Calculated properties

According to r²SCAN, BGdO5Si (P2_1/c) has a ρ of 5.31 g cm⁻³, a formation energy with respect to competing phases of -2 meV per atom and an E_coh per atom of 6.84 eV per atom.
At the r²SCAN+U level, As6Mn17O32 (P-1) shows a ρ of 4.82 g cm⁻³ and a formation energy with respect to competing phases of 6 meV per atom.
At the HSE level, LiMgNiSb (F-43m) shows a ρ of 5.73 g cm⁻³ and a formation energy with respect to competing phases of 83 meV per atom.
At the r²SCANh level, PbCu16In8B7Se31Cl (P1) shows a ρ of 5.77 g cm⁻³ and a formation energy with respect to competing phases of 52 meV per atom.
At the GGA-PBEsol level, Au2Pt10Zr3 (P3m1) shows a ρ of 18.06 g cm⁻³ and an electronic density of states at the Fermi level N(EF) of 0.25 per eV per atom.
According to r²SCAN+rVV10, AgAs2Ba4NaTe2 (Pmmn) has a ρ of 5.27 g cm⁻³, a formation energy with respect to competing phases of 34 meV per atom and an E_coh per atom of 3.85 eV per atom.
At the r²SCAN level, Ge4Hf3Y2 (Pnma) shows a ρ of 9.03 g cm⁻³, a formation energy with respect to competing phases of 8 meV per atom, an E_coh per atom of 5.65 eV per atom and an electronic density of states at the Fermi level N(EF) of 0.56 per eV per atom.
According to r²SCAN, NiTe8Zr4 (P-3m1) has a ρ of 6.58 g cm⁻³, a formation energy with respect to competing phases of 57 meV per atom, an E_coh per atom of 4.44 eV per atom and an electronic density of states at the Fermi level N(EF) of 0.39 per eV per atom.
According to r²SCAN, GaRh2Zn (Fm-3m) has a ρ of 10.61 g cm⁻³, a formation energy with respect to competing phases of -15 meV per atom, an E_coh per atom of 4.47 eV per atom and an electronic density of states at the Fermi level N(EF) of 0.27 per eV per atom.
At the r²SCAN level, Sr5Ir2O9 (P321) shows a ρ of 6.95 g cm⁻³, a formation energy with respect to competing phases of 22 meV per atom and an E_coh per atom of 5.33 eV per atom.
According to r²SCAN, Co8Fe3Ge4Ti (Pm-3m) has a ρ of 8.62 g cm⁻³, a formation energy with respect to competing phases of 12 meV per atom, an E_coh per atom of 4.77 eV per atom and an electronic density of states at the Fermi level N(EF) of 0.19 per eV per atom.
According to r²SCAN, Cu2Pb13Pd11Zr13 (R3) has a ρ of 10.00 g cm⁻³, a formation energy with respect to competing phases of 26 meV per atom, an E_coh per atom of 4.74 eV per atom and an electronic density of states at the Fermi level N(EF) of 0.23 per eV per atom.
According to r²SCAN, BaO7Te2 (P2_12_12_1) has a ρ of 5.34 g cm⁻³, a formation energy with respect to competing phases of 24 meV per atom and an E_coh per atom of 4.17 eV per atom.
According to r²SCAN+rVV10, BaGe3 (I4/mmm) has a ρ of 6.10 g cm⁻³, a formation energy with respect to competing phases of 115 meV per atom, an E_coh per atom of 3.97 eV per atom and an electronic density of states at the Fermi level N(EF) of 0.38 per eV per atom.
According to r²SCAN, Al2LiMg15Te18 (P-1) has a ρ of 3.74 g cm⁻³, a formation energy with respect to competing phases of 31 meV per atom and an E_coh per atom of 3.07 eV per atom.
At the r²SCAN level, Na6WO4(O2)2 (P31m) shows a ρ of 3.68 g cm⁻³ and an E_coh per atom of 4.11 eV per atom.
According to r²SCAN, AlGaNbZn (Pmmm) has a ρ of 6.95 g cm⁻³, a formation energy with respect to competing phases of 94 meV per atom, an E_coh per atom of 3.88 eV per atom and an electronic density of states at the Fermi level N(EF) of 0.38 per eV per atom.
At the r²SCAN level, B2 cobalt monoaluminide (Pm-3m) (spin-unpolarized) shows a ρ of 6.34 g cm⁻³ and an electronic density of states at the Fermi level N(EF) of 0.306 per eV per atom. As measured, CoAl (B2, Pm-3m) has a density of 6.14 g/cm³ (from lattice parameters).
According to r²SCAN, MgZr (P4/nmm) has a ρ of 4.21 g cm⁻³, a formation energy with respect to competing phases of 31 meV per atom, an E_coh per atom of 3.69 eV per atom and an electronic density of states at the Fermi level N(EF) of 0.63 per eV per atom.
According to r²SCAN+rVV10, LiRuGaSn (F-43m) has a ρ of 8.08 g cm⁻³, a formation energy with respect to competing phases of 135 meV per atom, an E_coh per atom of 3.94 eV per atom and an electronic density of states at the Fermi level N(EF) of 0.57 per eV per atom.
At the r²SCAN level, Ce3HfO8 (C2/c) shows a ρ of 7.69 g cm⁻³, a formation energy with respect to competing phases of 43 meV per atom and an E_coh per atom of 7.11 eV per atom.
According to r²SCAN, CuI6Ru2 (Cm) has a ρ of 6.35 g cm⁻³, an E_coh per atom of 2.80 eV per atom and an electronic density of states at the Fermi level N(EF) of 0.64 per eV per atom.
According to HSE06+D3, neodymium sesquiselenide (Nd2Se3) (Pnma) has a ρ of 6.86 g cm⁻³ and a formation energy with respect to competing phases of -96 meV per atom. Experimentally, Nd2Se3 (I-43d) has a density of 6.67 g/cm³.
At the HSE level, Al8La7O24Y (Pm-3m) shows a ρ of 6.46 g cm⁻³ and a formation energy with respect to competing phases of 23 meV per atom.